Computed values

At the r2SCAN meta-GGA level, an H atom (neighbours Zn at 1.75 Å (which has 2 O), In at 1.90 Å (3 O); nearest O at 2.53 and 2.93 Å) at an O vacancy holding one H (charge 0; as H on metal; the missing O was bonded to 2 In, 1 Ga and 1 Zn; nearest metals Zn at 1.7 Å, Ga at 1.9 Å, In at 2.3 Å, In at 2.6 Å and In at 3.9 Å) in amorphous InGaZnO₄ with a low mass density of 5.24 g cm⁻³ (remark: a learned potential made the glass; this form is never the stable one in HSE06) shows a spin-up minus spin-down s-electron count in the atomic PAW sphere of 0.032 electrons. According to LAK on r2SCAN geometries, an O atom (neighbours Ga at 1.85 Å (which has 4 O), Zn at 1.94 Å (4 O), Zn at 1.98 Å (4 O), Zn at 2.27 Å (3 O); 4.71 Å from the defect) at an O vacancy holding one H (charge 0; as H on metal; the missing O was bonded to 1 Ga and 3 Zn; nearest metals Zn at 1.9 Å, Zn at 2.1 Å, Ga at 2.1 Å, Zn at 3.0 Å and Ga at 3.3 Å) in amorphous Ga-Zn oxide (Ga:Zn = 1:1) (remark: a learned potential made the glass; the structure isn't a minimum in HSE06; it may ionize in a larger cell; this form is never the stable one in HSE06) has a spin-up minus spin-down s-electron count in the atomic PAW sphere of 0.011 electrons and a p contribution to the atom's net spin in its projector augmented-wave (PAW) sphere of 0.035 electrons.